Computed values

gallium(II) sulfide, ultrathin sheet by PBE -> electron affinity 3.86 eV
molybdenum disulfide, ultrathin sheet, +3.6% in-plane biaxial strain by LDA -> electron affinity 4.77 eV
InGaTe₂, ultrathin sheet by r2SCAN (remark: doubtful) -> electron affinity 3.96 eV
Bi₂Br₃I₃, ultrathin sheet, uniaxial ΔL/L0 = +2.4% along the in-plane direction orthogonal to a shortest lattice vector by r2SCAN (remark: doubtful) -> electron affinity 4.07 eV